- In2S3 (space group C2/m): DFT-r2SCAN (remark: has imaginary modes) min. phonon freq. (imag. as negative) -62 cm⁻¹, highest lattice vibrational frequency 373 cm⁻¹, highest longitudinal-optic mode frequency at the Brillouin zone centre 373 cm⁻¹
- Rb₂SbF₅ (space group Cmcm, No. 63): DFT-r2SCAN (remark: has imaginary modes) min. phonon freq. (imag. as negative) -17 cm⁻¹, highest lattice vibrational frequency 559 cm⁻¹, highest longitudinal-optic mode frequency at the Brillouin zone centre 559 cm⁻¹
- MnInTeO6 (space group Pc): r²SCAN+U (remark: has imaginary modes) min. phonon freq. (imag. as negative) -27 cm⁻¹, highest lattice vibrational frequency 771 cm⁻¹, highest longitudinal-optic mode frequency at the Brillouin zone centre 771 cm⁻¹
- BaYMnSe₄ (space group P-1, No. 2): r²SCAN+rVV10 (remark: has imaginary modes) min. phonon freq. (imag. as negative) -19 cm⁻¹, highest lattice vibrational frequency 283 cm⁻¹, highest longitudinal-optic mode frequency at the Brillouin zone centre 282 cm⁻¹
- Bi₃PtO₇ (space group C222₁, No. 20): DFT-r2SCAN (remark: has imaginary modes) min. phonon freq. (imag. as negative) -149 cm⁻¹
- cubic PbHfO₃: DFT-r2SCAN (remark: has imaginary modes) min. phonon freq. (imag. as negative) -171 cm⁻¹, highest lattice vibrational frequency 856 cm⁻¹, highest longitudinal-optic mode frequency at the Brillouin zone centre 686 cm⁻¹
- CuMgGe2O6 (space group C2/c): DFT-r2SCAN (remark: has imaginary modes) min. phonon freq. (imag. as negative) -55 cm⁻¹, highest lattice vibrational frequency 880 cm⁻¹, highest longitudinal-optic mode frequency at the Brillouin zone centre 861 cm⁻¹
- C4H16I4N2O2Sn (space group P21/c): r²SCAN+rVV10 (remark: has imaginary modes) min. phonon freq. (imag. as negative) -10 cm⁻¹, highest lattice vibrational frequency 3626 cm⁻¹
- FrTa(AsO₄)₂ (space group C2/m, No. 12): DFT-r2SCAN (remark: has imaginary modes) min. phonon freq. (imag. as negative) -29 cm⁻¹, highest lattice vibrational frequency 1020 cm⁻¹
- NiSn(SO4)2 (space group C2/m): r²SCAN+U (remark: has imaginary modes) min. phonon freq. (imag. as negative) -73 cm⁻¹, highest lattice vibrational frequency 1267 cm⁻¹, highest longitudinal-optic mode frequency at the Brillouin zone centre 1267 cm⁻¹
- CaBiGaO₅ (space group C2/c, No. 15): DFT-r2SCAN (remark: has imaginary modes) min. phonon freq. (imag. as negative) -65 cm⁻¹, highest lattice vibrational frequency 741 cm⁻¹
- Cu₂AuSbS₄ (space group I-42m, No. 121): DFT-r2SCAN (remark: has imaginary modes) min. phonon freq. (imag. as negative) -21 cm⁻¹